Simulation summary

DFT (r2SCAN) predicts that monoclinic Y6RhP2S3 (C2/m, #12) has an imaginary part of the interband dielectric function at 3 eV of 7.0 and an imaginary part of the interband dielectric function at 5 eV of 7.5.